Crystal  Method  Cell volume per atom [Å³ per atom]
Zr₂PbC MAX phase  DFT-r2SCAN  19